{"formula": "InGaZnO4", "sg": "P2/m", "case": "Mg on Zn's site next to N on O's site, with its cations ordered, on the O site with 2 Ga + 2 Zn neighbours at a mean 2.03 Å, net spin 1 μB at charge 0 and 0 μB at charge -1", "xc": "HSE06", "remark": "the pair isn't bound at some charges", "offset ΔQ of the potential energy curve minima for charge states 0 and -1 [amu^½ Å]": 3.08, "largest atomic displacement between the 0 and -1 charge states [Å]": 0.21}
{"formula": "monoclinic HfO2", "sg": "P2_1/c, monoclinic", "case": "C_O–Ti_Hf pair, charge +2, on the O site with 3 Hf at 2.04 to 2.14 Å, atom: C with 2 O at 1.48 to 1.50 Å, 1 Ti at 1.98 Å and 2 Hf at 2.40 to 2.76 Å, part of the defect", "xc": "r2SCAN", "ground-state Bader charge of C [e]": 0.15}
{"formula": "amorphous SiO2 surface with an OH density of 4.1 nm⁻²", "case": "reaction O-H* + O-V(NMe2)3* → (O)2V(NMe2)2* + HNMe2 (later ligand exchange; following O-H* + V(NMe2)4 → O-V(NMe2)3* + HNMe2; the grafted V is bonded to one O of the surface), in-plane supercell area 1.45 nm²", "xc": "ωB97M-V//r2SCAN+rVV10 with a CCSD(T) cluster correction", "remark": "not checked against measurements; one patch of a glass that a learned potential made", "ΔE to the non-interacting products (reaction energy) [eV]": 0.76, "reaction energy to the adsorbed products, before desorption [eV]": -0.06, "desorption energy of the volatile product [eV]": 0.82}
{"formula": "H3PO4-mediated aqueous cleavage of the Si-O bond, deposited-SiO2 cluster model Si(OH)3-OC(O)CH3", "case": "microsolvated by 3 extra waters, 1 mol/L etchant, associative route", "xc": "ωB97M-V/SMD//B3LYP-D4", "remark": "this method missed its lab check; the change with temperature is unreliable", "Gibbs energy of activation at 80 °C taken as the largest increase from the reactants or any preceding minimum [kJ/mol]": 49.3, "common logarithm of the transition-state theory (TST) rate per bond per second in 1 molar etchant at 80 °C": 5.6, "Gibbs energy of activation at 160 °C taken as the largest increase from the reactants or any preceding minimum [kJ/mol]": 67.7, "common logarithm of the transition-state theory (TST) rate per bond per second in 1 molar etchant at 160 °C": 4.8}